Calculated properties

Crystal & Case & Method & Remark & Binding energy to the surface (negative if bound) [eV] \\
\hline
MoCp(CO)2(NO) adsorbed on Mo(110) precovered with 6.8 O per nm² & surface cell area 1.75 nm² & optB88-vdW//rev-vdW-DF2 & the same calculation in rev-vdW-DF2 missed its lab check on clean surfaces; an adsorbed state may be short-lived & -5.19 \\